Computed values

Formula & Space group & Theory & Result \\
\hline
MnScLi2Se4 & P2/m & PBEsol & volume 19 Å³/atom \\
Al3Cu2Pt3Ag & Pmm2 & SCAN & near-Fermi-level density of states (DOS, window half-width ≈ 0.2 eV) 0.383 states/eV per atom \\